r2SCAN+D3(BJ) run on HfN (hafnium nitride) (P63/mmc, No. 194), (10-10) face, film 10.8 angstroms in thickness (remark: doubtful: it includes the strain energy of another functional's geometry) finished: specific surface energy = 2.60 J m-2
LDA run on In6NPSb4 (Pmm2, No. 25), neutral vacant indium site (VIn) (next to 2 P and 2 Sb), vs. pure elements, 24 atoms/cell (remark: doubtful: it includes the strain energy of another functional's geometry) finished: defect formation energy = 3.10 eV
vdW-DF-C09 run on Mg3La (0001) (P63/mmc, No. 194), film 10.5 angstroms in thickness finished: theoretical electronic band gap = 0.00 eV; vs lab value: bulk Mg3La (Fm-3m): band gap = 0 eV (a metal, no gap)
r²SCAN run on Al6C3N2 (R-3m, rhombohedral), bismuth-for-aluminum substitution (next to 3 C), 1-in-18 replacement finished: unit cell dimension a = 3.291 Å, unit cell dimension c = 40.77 Å, mean distance between the dopant and its 3 nearest neighbours = 2.163 Å, change in cell volume per atom = 3.660 %
HSEsol run on Be2ZnCd2SSe4 (Cm, No. 8) (remark: doubtful: it includes the strain energy of another functional's geometry) finished: excess enthalpy over a mechanical mixture of Imm2 Be2Cd3SSe4 and Imm2 Be2Zn3SSe4 = 5.644 meV/atom
PBEsol run on Zr6RuS (P-1, No. 2) finished: theoretical electronic band gap = 0.00 eV
r²SCAN run on Ba5Bi2OSe (P4/mmm), Br substituting for Se, 1 in 4 finished: unit cell dimension a = 5.213 Å, unit cell dimension c = 12.67 Å, mean distance between the dopant and its 2 nearest neighbours = 3.304 Å, change in cell volume per atom = 0.341 %
TM run on Ti4C2GeSn (P-6m2), (11-20) surface, 7.8 Å film finished: D(E) averaged from about 0.2 eV below to about 0.2 eV above EF = 0.547 states/eV per atom
LDA run on ordered AlP0.2Sb0.8 (I-4, No. 82), neutral antimony-on-phosphorus antisite defect (SbP), vs. pure elements, 40 atoms/cell (remark: doubtful: it includes the strain energy of another functional's geometry) finished: defect formation energy = 0.63 eV
LDA run on CuSn2SeS3 (R-3m), neutral Sn-on-S antisite, 28-atom cell finished: D(E) averaged from about 0.4 eV below to about 0.4 eV above EF = 0.276 states/eV per atom
HSEsol+SOC run on CaMgGe (001) (Pnma, No. 62), film 4.1 angstroms in thickness finished: theoretical direct band gap = 0.698 eV
r²SCAN run on Ti3Co2Cu, (110)-cut slab, approximately 8 Å thick, with Ir on the outermost Co sites (remark: doubtful) finished: electron work function = 4.23 eV
PBEsol run on VCo3Ga2 (110) (P4/mmm, No. 123), film 3.8 angstroms in thickness finished: specific surface energy = 2.10 J m-2
DD-r2SCANH run on ordered Mg0.25Cd0.75Te (Pmm2, No. 25) finished: theoretical widest gap in the density of states around EF = 2.363 eV, theoretical highest occupied to lowest unoccupied eigenvalue gap = 2.363 eV
r2SCAN+D3(BJ) run on TiBr2 (C2/m), sheet, 4 layers finished: valence band maximum below the vacuum level = 4.45 eV
WC run on Ta2Co (I4/mcm, No. 140) finished: theoretical electronic band gap = 0.00 eV; vs lab value: band gap = 0 eV (C16, a metal, no gap)